With DFT-HSE06, we obtain for strontium lanthanum indium nitride (SrLa2InN) (P4/mmm) a volume of 27.7 Å³/atom.

With BEEF-vdW, we obtain for Cs2CaH2F2 (I4/mmm) (P = 4 GPa) (remark: without LO-TO splitting) an ω_max(Γ) of 1045 cm-1.